Ga2ZnCuRh4 [P4/mmm, No. 123], P4/mmm order with 100% unlike pairs / PBEsol+DMFT / maximum long-time d-shell magnetic moment in the paramagnetic phase: 0.070 μB / maximum equal-time d-shell moment: 1.153 μB / quasiparticle mass enhancement: 1.144